{"compound": "NbPbPCl", "system": "two-dimensional (2D) nanosheet", "method": "BLYP", "calculated band gap [eV]": 0.00}
{"compound": "ReVS₂Se₂", "space_group": "#156", "method": "DFT-LDA", "remark": "doubtful: it includes the strain energy of another functional's geometry", "formation energy [eV/atom]": -0.65}